Simulation summary

r2SCAN on r2SCAN+rVV10 geometries predicts that an O atom (bonded to C and Hf; one of 4 alike) of gaseous tetrakis(tert-butoxo)hafnium (Hf(OtBu)4) (isolated molecule) has a ground-state Bader charge of O of -1.25 e, a Bader atomic charge q(O) in the core-hole final state, hole charge counted of -0.72 e and a spread of the O 1s initial-state shifts across like atoms (highest minus lowest) of 0.06 eV.

r2SCAN+rVV10 predicts that Al on free-standing pristine 1L h-BN under +6% biaxial strain (tensile) (remark: this method missed its lab check) has an adsorption energy at the most stable site, relative to the isolated atom (positive = bound) of 0.51 eV, an E_TS − E_free atom for penetration through the sheet of 2.03 eV, a most favourable site energy per Al atom relative to bulk Al of 3.22 eV and an E_f of the penetration transition state (μ_Al = bulk Al) of 5.77 eV.

r2SCAN+rVV10 gives tricarbonyl(trimethylenemethane)ruthenium adsorbed on a full inhibitor layer of butanethiol (bound by BuSH → C4H9S* + H*; 5.1 per nm²) on bare TiSi₂(001) in the C54 phase (simulation cell cross-section 1.57 nm²) (remark: not checked against measurements; the slab has a lower form) an adsorption energy of the intact molecule, negative when bound of -0.42 eV.

r2SCAN+rVV10 predicts that the ligand transfer Cl* + Sn(acac)2 → acac* + SnCl(acac), which hands acac to a top Hf atom (originally bonded to 4 O and 3 Cl) on chlorinated monoclinic HfO2(-111), with 9.2 Cl per nm² (1.31 nm² cell) (remark: includes the strain of a crowded layer) has a zero-point correction to the adsorption energy before reaction of -0.01 eV.

transition-state theory on r2SCAN+rVV10 gives HCOOH adsorbed on clean TiN(100) surface (simulation cell cross-section 1.16 nm²) (remark: not checked against measurements) an activation energy for molecular desorption from the Arrhenius equation at 250 °C of 1.15 eV, a log10(ν_des / s⁻¹) for desorption of the intact molecule at 250 °C of 17.1, a log10 of the molecular desorption rate constant in s⁻¹ at 150 °C of 3.4, a log10 of the molecular desorption rate constant in s⁻¹ at 250 °C of 6.1, a log10 of the molecular desorption rate constant in s⁻¹ at 350 °C of 7.8 and a log10 of the molecular desorption rate constant in s⁻¹ at 450 °C of 9.1.

r2SCAN-D4//ωB97X-D3(BJ) gives the gas-phase dissociative ionization e⁻ + SiEt(OMe) → Si(OMe) + C2H5⁺ + 2 e⁻ (remark: not checked against measurements) a 0 K thermochemical threshold energy of 10.98 eV.

r2SCAN+rVV10 predicts that the reaction [C4H9O3P]H* + RuCp2 → [C4H9O3P]Ru(C5H5)* + CpH (RuCp2 = bis(cyclopentadienyl)ruthenium) at a full inhibitor layer of butylphosphonic acid (bound by BuPO3H2 + OH* → PC4H10O3* + H2O; 3.4 per nm²), less one molecule per cell, on OH-terminated amorphous SiO₂ (4.1 OH nm⁻²) (simulation cell cross-section 1.45 nm²) (remark: one patch of a glass that a learned potential made; the slab has a lower form) has a transition-state H–C distance (reacting atoms) of 1.42 Å, a transition-state Ru–O distance (reacting atoms) of 2.20 Å, a transition-state O–H distance (reacting atoms) of 1.19 Å, a shortest reacting Ru–C distance at the TS (of 5) of 2.28 Å and a longest of the 5 reacting Ru–C distances at the transition state of 3.15 Å.

ωB97M-V//ωB97X-D3(BJ) gives the gas-phase dissociative ionization e⁻ + CoCl2(NCMe) → CoCl(NCMe)⁺ + Cl + 2 e⁻ (NCMe: acetonitrile) (remark: not checked against measurements) a 0 K thermochemical threshold energy of 10.61 eV.